[r²SCAN] asymmetric 27.8° grain boundary (2 -8 7)/(-10 4 1) (Σ13) in fcc Rh: excess volume per unit area = 0.25 Å, nearest-neighbor Rh-Rh distance (shortest) = 2.42 Å
[LAK on r2SCAN geometries] amorphous InGaZnO4 (a-InGaZnO4), O atom (bonded to 2 Ga and 1 Zn; 2.94 Å from the defect) at an O vacancy (charge 0; the missing O was bonded to 1 Ga and 2 Zn; nearest metals Zn at 1.6 Å, Ga at 1.7 Å, Zn at 1.8 Å, Zn at 2.7 Å and Zn at 3.3 Å) (remark: such values missed their lab check; a learned potential made the glass): ¹⁷O quadrupolar coupling constant C_Q = 4.11 MHz
[DD-PBE0 on HSE06 geometries] β-Si3N4 (space group P63/m), Ti interstitial, charge +1, spin 3/2, about S6 symmetry, nucleus: Si with 4 N at 1.73 to 1.74 Å, 4.53 Å from the atom with the most spin, mean of 6 alike (remark: the isotropic part lacks core polarization): A_iso(²⁹Si) = -0.65 MHz, silicon-29 dipolar hyperfine coupling constant (A∥ − A_iso)/2 = 0.13 MHz
[HSE06-D3(BJ)//r2SCAN+rVV10] H-covered 4H-SiC(000-1) with bilayer steps, apart from the reacting sites, reaction SiCl2(g) → SiCl2* (addition to dangling bonds; the Si atom bridges the two sites) at an atom of a step's edge and the lower terrace's nearest (bare Si and bare C), 2.62 nm² cell (remark: not checked against measurements; one of the step's bonds has already formed): E_ads of the unreacted molecule (negative = bound) = -2.08 eV
[GGA-PBEsol] individual molybdenum adatom on a two-monolayer pseudomorphic rhenium film on Ru(0001) (remark: not checked against measurements; the added element's arrangement is assumed): adatom migration barrier for hopping in the most favourable direction = 0.373 eV
[r2SCAN-D4//ωB97X-D3(BJ)] gas-phase dissociation InMe(dmp) → In(dmp) + CH3, dmp: 3-dimethylaminopropyl (remark: not checked against measurements): bond dissociation energy (BDE) at 0 K = 1.21 eV
[rev-vdW-DF2] Rh(CH2CHCH2)(CO) adsorption on Si-terminated MnP-type RhSi(011), axes ordered b < a < c: nearest surface Si distance from adsorbate Rh = 2.32 Å, minimum Rh(ads)-Rh(surf) bond distance = 2.77 Å, nearest surface Si distance from adsorbate C = 1.95 Å, longest Rh-C bond length in the adsorbate = 2.30 Å, longest intra-adsorbate C-C bond length = 1.49 Å, intra-adsorbate C–O bond length = 1.16 Å
[r²SCAN] amorphous In-Ga-Zn oxide (In:Ga:Zn = 1:1:2), O atom (bonded to 2 Ga and 1 Zn; 3.94 Å from the defect) at interstitial H (charge -1; as a hydroxyl; nearest metals Zn at 2.6 Å, Zn at 2.6 Å, Ga at 2.6 Å, Ga at 2.6 Å and In at 2.9 Å) (remark: such values missed their lab check; a learned potential made the glass; metals trap two of the electrons, and in HSE06 such forms are almost never as stable as charge +1; includes a lasting rearrangement of the glass): ¹⁷O quadrupolar coupling constant C_Q = 3.82 MHz, η (EFG) = 0.75